Computed values

1. Al(CH3)3 on the (211) surface of rhodium precovered with 7.5 CH3 species per nm², A = 1.07 nm²: r2SCAN+rVV10//rev-vdW-DF2 (remark: the same calculation in rev-vdW-DF2 missed its lab check on clean surfaces; an adsorbed state may be short-lived; it may split as it lands; the slab's lower magnetic state isn't used) adsorbate binding energy (negative = attractive) -0.56 eV
2. the aqueous cleavage of the Si-Si bond of SiF3-SiH3 (a cluster model of silicon) by HF with H3O⁺, 3 further explicit waters, etchant at 1 mol/L, its parts already together, associative path: ωB97M-V/SMD//B3LYP-D4 (remark: this method missed its lab check) overall free-energy barrier ΔG‡ (25 °C, largest climb from the reactants or any earlier minimum) 135.5 kJ/mol, log₁₀(k_TST/s⁻¹) per bond (25 °C, [preassociated etchant] = 1 M) -11.0
3. Ge-Ge bond oxidation by ClO⁻ in water (Ge cluster model GeH(OH)2-GeH3), 1 M etchant, +3 explicit H2O, multi-step oxidation: ωB97M-V/C-PCM//B3LYP-D4 (remark: this method missed its lab check; the change with temperature is unreliable; only the oxidant's O transfer was searched, and its Cl transfer may be much faster; ωB97M-V's barriers for Ge and SiGe are far above those from measured etch rates) base-10 logarithm of the per-bond Eyring rate in s⁻¹ at 80 °C and an etchant concentration of 1 mol L⁻¹ 0.2
4. diffusion of the pair of substitutional Mg and a vacancy on Al sites in bulk CsCl-type IrAl: r2SCAN (remark: not checked against measurements) diffusion barrier 2.88 eV
5. VSi2 [P6222], interstitial Br, Br takes a site of Si and pushes that atom out, under 1 bar of Br2, if no compound forms: r2SCAN (remark: not checked against measurements; the lowest interstitial has a host atom off its site, which may take a high barrier to reach; in the undisturbed crystal it would dissolve less, bind to vacancies much more strongly and perhaps move faster) log₁₀ solubility of Br (Br/host atomic ratio) at 100 °C -113.4, log₁₀ solubility of Br (Br/host atomic ratio) at 400 °C -65.0, log₁₀ solubility of Br (Br/host atomic ratio) at 800 °C -42.4
6. S-substituted N dangling bond (two Si neighbours) near the Si2N2O/Si(001) interface, at a depth of 3.2 Å in amorphous Si2N2O from interface 2: HSE06 (remark: one site in one model; shallow levels aren't counted) charge state of lowest formation energy over the whole Si band gap 0.00 e
7. amorphous InGaZnO_x (In/Ga/Zn molar ratio 10/1/1), O atom (bonded to 3 In and 1 Zn; to 4 In without the defect; 3.85 Å from the defect) at an O vacancy holding two H (charge +2; as one H on metal and a hydroxyl; the missing O was bonded to 3 In and 1 Ga; nearest metals Ga at 1.8 Å, In at 2.2 Å, In at 2.5 Å, In at 2.8 Å and In at 3.6 Å): HSE06 on r2SCAN geometries (remark: such values missed their lab check; a learned potential made the glass; includes a lasting rearrangement of the glass) ¹⁷O quadrupole coupling C_Q (eQV_zz/h) -2.29 MHz
8. reaction Al(C2H5)3* → Al(C2H5)2* + C2H5* on Al-terminated Al3Ti(110) precovered with 2.9 N(CH3)2 per nm², A = 1.4 nm²: harmonic transition-state theory on r2SCAN+rVV10//rev-vdW-DF2 (remark: the same calculation in rev-vdW-DF2 missed its lab check on clean surfaces' barriers; it may split as it lands; may be too fast, as any rise to the separated fragments isn't counted) log10 k_f(200 °C) in s⁻¹ 8.0, log10 k_f(300 °C) in s⁻¹ 8.6, log10 k_f(400 °C) in s⁻¹ 8.9
9. reaction Hf(CH3)Cp2* → HfCp2* + CH3* on Si-terminated HfSi(210) (axes b < c < a): rev-vdW-DF2 (remark: this method puts whole depositions too far uphill) energy of reaction with all species adsorbed separately 0.72 eV
10. an O vacancy near the interface of SiO2 on relaxed Si0.25Ge0.75(001), 1.4 Å into the amorphous SiO2 from interface 1, total charge 0, reaction: Si-Si + H2 → Si-H + H-Si: r2SCAN (remark: one path at one site in one model; the products have a lower arrangement; not checked against measurements) reverse reaction barrier 1.80 eV
11. alpha-alumina, manganese at the aluminum position, charge +1, spin 3/2, about C3 symmetry, nucleus: Al with 6 O at 1.85 to 1.96 Å, 3.28 Å from the atom with the most spin, mean of 3 alike: PBEsol on HSE06 geometries spin density integrated over the atom's Voronoi cell 0.004 electrons
12. Cu2O (111) surface, no adsorbates, reaction Cu* + HCl(g) + 2 pyridine(g) → Cu vacancy holding 1 H + CuCl(py)2(g) (py = pyridine) at a top Cu atom (originally bonded to 1 O), cell area 1.24 nm²: RPBE//r2SCAN+rVV10 (remark: not checked against measurements; its electronic state is in doubt) total reaction energy per atom removed -1.02 eV
13. second transition state in the aqueous cleavage of the B-O bond of B(OH)F-OSi(OH)3 (a cluster model of borosilicate glass) by H3PO4 with H3O⁺, 3 further explicit waters, etchant at 1 mol/L, its parts already together, associative path; at this point: B-O breaks and H transfer: B3LYP-D4/C-PCM d(B–O) for the bond to the leaving group 2.204 Å, imaginary frequency magnitude 58 cm⁻¹
14. dangling bond on an As atom bonded to one Al, one Ga and one In, near the interface of Al2O3 with As-terminated In0.5Ga0.5As(001), 1.1 Å into the In0.5Ga0.5As from interface 1, the upper As-terminated (001) face of In0.5Ga0.5As against Al2O3, total charge 0, reaction: As-H + H2O → As-OH + H2: HSE06 (remark: one path at one site in one model; an end point may not be fully relaxed; may include a change elsewhere in the stack; more than one step, with one saddle converged; the path dips below its end; not checked against measurements) reverse reaction barrier 0.53 eV
15. the product complex of the gas-phase protolysis Mo(CH3O)2F4 + CH3OH → Mo(CH3O)3F3 + HF, singlet: PBE0-D3(BJ)//ωB97X-D3(BJ) (ωB97X-V for some structures) (remark: not checked against measurements) H_rel (298 K, separated reactants as zero) -41.8 kJ/mol
16. WO3 glass, one N2 molecule, at one supercell's bottleneck, with a closest N–O contact of 3.15 Å and its centre 3.27 Å from the nearest atom of the empty host: r2SCAN+rVV10 (remark: not checked against measurements; a learned potential made the glass; its cells are open ones, with large voids; the gas only turns or shifts at the saddle; a lower path may be missing; the top is approximate, as no saddle converged) overall permeation barrier along the optimal minimum-energy path (MEP) through the glass, referenced to the isolated gas species -0.16 eV, diffusion barrier (highest point on the lowest-barrier path through the glass, relative to the lowest-energy site) 0.17 eV, ZPE correction to the permeation barrier 0.01 eV
17. Si(110) covered with hydrogen except at the reacting site, band of the Si-H stretch of SiH bonded to Ge and two Si (one mode per cell) beside the reacting site before the step BH3(g) → BH2* + H* (at two bonded surface atoms (bare Ge and bare Ge)), simulation cell of 1.3 nm²: PBEsol harmonic frequency 2061 cm⁻¹
18. rhombohedral lanthanum aluminate [R-3c, #167], calcium at the lanthanum position next to magnesium at the aluminum position, energetically preferred configuration in each charge state: DD-r2SCAN (remark: rough, as the host's stress is far from linear; not checked against measurements) lowest eigenvalue of the elastic dipole tensor in charge state 0 (positive for lattice expansion) -4.3 eV, intermediate principal elastic dipole component, charge 0 (sign convention: positive = expansive) 16.6 eV, largest principal value of the elastic dipole tensor in charge state 0 (positive for lattice expansion) 17.8 eV
19. substrate-free TiO2 film (tetragonal rutile, P42/mnm) with (110) orientation and 6 layers of cations, 2 × 1 lateral supercell, no passivation, Dy_Ti ×2 and V_O ×1 per 38 Å² cell, dopants in the outermost cation plane: r2SCAN on r2SCAN+rVV10 geometries (remark: the same calculation in r2SCAN+rVV10 missed its lab check; includes a lasting rearrangement of the host) Dy segregation energy from the middle of the slab, negative values favourable -0.406 eV per Dy
20. Si0.5Ge0.5(100)-2×1 with one Cl saturating the dangling bond of each dimer atom, etch step (*Ge)2SiCl2 + H(g) → (*Ge)SiHCl2 + *Ge• (H• breaking the Si-Ge back bond, from the Si side; once the site has reacted with 1 Cl2), initial bond lengths of one Si at the site: Si–Cl 2.03, 2.09 Å and Si–Ge 2.37, 2.43 Å, 2.43 Å bond cleaved, 1.22 nm² cell: r2SCAN+rVV10 (remark: includes the strain of a crowded layer; one random arrangement of the alloy) ΔZPE for reactant adsorption 0.03 eV, ΔE_ZPE for forming the product from the separated reactants 0.21 eV
21. metathesis reaction Nb(CH3)3Cl2 + Zn(C2H5)2 → Nb(C2H5)(CH3)3Cl + Zn(C2H5)Cl in the gas phase: r2SCAN-D4//ωB97X-D3(BJ) (remark: not checked against measurements) 298 K reaction enthalpy 19.6 kJ/mol
22. the reaction Me-amd* + HCOOH* → HMe-amd* + HCOO* on Co(0001), HMe-amd: N,N'-dimethylacetamidine, Me-amd: N,N'-dimethylacetamidinate: optB88-vdW//rev-vdW-DF2 (remark: the same calculation in rev-vdW-DF2 missed its lab check) ΔE‡ from the separately adsorbed reactants 0.21 eV
23. single Y atom on bicrystalline freestanding monolayer h-BN, 21.8° tilt boundary, 5-7 ring structure with N-N bonds, at the energy maximum along the penetration reaction coordinate: r2SCAN+rVV10 (remark: the highest hop lies on one face, not in the crossing) height relative to the layer mid-plane (negative below) 2.17 Å, electrons lost by Y according to Bader charge analysis 0.72 e, Hirshfeld magnetic moment of Y 0.83 μB, net spin moment 1 μB, nearest-neighbor Y–N distance 2.47 Å, nearest-neighbor Y–B distance 2.51 Å
24. β-Si3N4(0001) with 6.0 NH2 and 6.0 NH per nm², reaction N-H* + Ti(C5Me5)(OMe)3 → N-Ti(C5Me5)(OMe)2* + MeOH (first ligand exchange), 1.50 nm² cell: HSE06-D3(BJ)//r2SCAN+rVV10 with a ωB97M-V cluster correction (remark: r2SCAN+rVV10 missed its lab check on barriers) energy barrier relative to the adsorbed reactants 1.43 eV, ΔE_TS (vs. separated reactants) 0.45 eV, activation barrier for the reverse reaction, starting from the adsorbed products 0.95 eV, overall E_a (max. rise from any state to a later state, incl. desorption) 1.43 eV